Calculated properties

| compound | symmetry | system | functional | remark | result |
|---|---|---|---|---|---|
| HfPdZn2 | P4/mmm | - | HSE | - | electronic density of states near the Fermi level (within about 0.2 eV) 0.518 states/eV per atom; mean carrier speed at the Fermi energy 5.890 10⁵ m/s; elastic constant C11 146.2 GPa; elastic constant C12 149.7 GPa; elastic constant C13 81.17 GPa; elastic constant C33 172.2 GPa |
| Ga7PAs6 | R3m | - | GGA-PBEsol | - | formation enthalpy -0.32 eV atom⁻¹ |
| Sc3AsS2Se4 | Cm | - | BEEF-vdW | doubtful | hole eff. mass (directional harmonic avg.) 0.887 mₑ |
| CuAlSn2O6 | R3 | under an applied pressure of 4 GPa | r²SCAN | - | electronic density of states near the Fermi level (within about 0.2 eV) 0.627 states/eV per atom |
| HfSeTe | P3m1 | at 1.5 GPa | rVV10 | - | lowest optical phonon frequency at Γ (imaginary shown as negative) 21.19 cm-1 |
| SrIn2I4 | C2/m | - | mTASK | doubtful | electron effective mass 2.04 mₑ |
| NbNi4Ga | C2/m | - | HSE | doubtful: it relaxed to a cell whose proportions differ from the given one's by over 8% | formation enthalpy -0.23 eV atom⁻¹ |
| Pd3In | Pm-3m | +2% uniaxial strain along [001], other dimensions held | GGA-PBEsol | - | electronic density of states near the Fermi level (within about 0.2 eV) 0.842 states/eV per atom; mean carrier speed at the Fermi energy 3.449 10⁵ m/s; energy relative to the unstrained structure 3.717 meV atom⁻¹; uniaxial tensile stress (negative in compression) 3.786 GPa |